DFT results

We ran LC-ωPBE-D3(BJ)/SMD//B3LYP-D4 on OH⁻-induced splitting of SiH2(GeH3)-GeH3 (SiGe model cluster) at its Si–Ge bond under aqueous conditions (1 explicit waters beyond the reactants, c(etchant) = 1 mol/L, associative) (remark: this method missed its lab check; with so few waters the separated reactants lie too high, so the etchant seems too reactive) and found that its Gibbs energy ΔG of the post-reactive complex relative to the reactants at infinite separation (25 °C) is -59.8 kJ mol⁻¹.
When vacancy-assisted La migration in Al3Ru2 (I4/mmm, #139) (replacing ruthenium, with a ruthenium-site vacancy as its partner) is calculated with PBEsol on r2SCAN geometries (remark: the same calculation in r2SCAN missed its lab check), the diffusion activation energy at constant vacancy concentration is 2.38 eV.
We ran RPBE on O diffusion along the coherent interface of Ir(111) with Ru(0001) (near-coincidence match 1:1, rotated through 0°, Ru layer strained in plane by 0.5% and 0.5%) (remark: the same calculation in r2SCAN missed its lab check; an idealized interface) and found that its substitutional O energy relative to the most stable O site there is 0.00 eV and its relative stability of the O interstitial (energy above the lowest-energy O state there) is 0.38 eV.
We ran PBEsol on the band of the wag of CH2 bonded to C and Ru (mixed with the bend of OH bonded to Si; the lower in wavenumber of 2 such; one mode per cell) at the reacting site after the step O-H* + Ru(EtCp)(dmpd) → O-Ru(dmpd)* + EtCpH (dmpd = 2,4-dimethylpentadienyl) on α-cristobalite SiO2(101) slab bearing 4.9 single silanols (≡Si-OH) per square nanometer of surface (simulation cell of 1.6 nm²) (remark: not checked against measurements; the product may have lower forms) and found that its IR intensity per cell from the dynamic dipole normal to the surface is 0.0 km/mol.
We ran harmonic transition-state theory on r2SCAN+rVV10//rev-vdW-DF2 on cyclo[C(CH2CH3)(O)CHCHCHCH]* + O* → cyclo[C(CH2CH3)(O)CHCCHCH]* + OH* on Ir(100) (remark: the same calculation in rev-vdW-DF2 missed its lab check on barriers; the barrier may be too low, as DFT didn't follow the whole path) and found that its log10 of the forward rate coefficient in s⁻¹ per surface site at 200 °C, for unit coverages of the reactants is -0.9, its log10 of the forward rate coefficient in s⁻¹ per surface site at 300 °C, for unit coverages of the reactants is 1.5, its log10 of the forward rate coefficient in s⁻¹ per surface site at 400 °C, for unit coverages of the reactants is 3.2 and its 300 °C reverse rate constant per site at unit coverages, log10(k/s⁻¹) is 3.1.
When the aqueous [Ce(C5H7O2)(H2O)6]³⁺/²⁺ couple (ligand, in any protonation state: acetylacetonate) is calculated with PBE0-D3(BJ)/SMD//B3LYP-D4 with 12 explicit outer waters (remark: the method's mean absolute error on like measurements is 0.19 V), the standard electrode potential vs SHE is 1.71 V.
When beryllium selenide (BeSe) (F-43m, #216) ([111] tensile deformation with full transverse and shear relaxation) is calculated with HSE06 on r2SCAN geometries (remark: on a coarse k-mesh that may miss the band edges), the Eg at the highest stress reached with r2SCAN is 3.42 eV.
We ran rev-vdW-DF2//r2SCAN+rVV10 on the reaction Si-H* + MnCp2 → Si-Mn(C5H5)* + CpH (ligand exchange on a hydrogen-ended surface) on H-terminated Si(100)-(2×1) with one H per dimer atom (surface supercell of 1.18 nm²) (remark: not checked against measurements; the path was followed in a higher electronic state) and found that its E(adsorbed products) − E(separated reactants), before desorption is -1.11 eV and its product desorption energy is 1.22 eV.